First-principles data

| crystal | space group | system | method | work function φ [eV] |
|---|---|---|---|---|
| monoclinic W₂O₃I₄ | C2/m, monoclinic | two-dimensional structure, 1-layer slab | r2SCAN+rVV10 | 4.9 |